Simulation summary

We ran N12 on Zn substituting for Mn in BaSrMn2O5 in P4/mmm (1 in 8) (remark: not the ground state; doubtful: it includes the strain energy of another functional's geometry) and found that its substitution energy is 0.11 eV.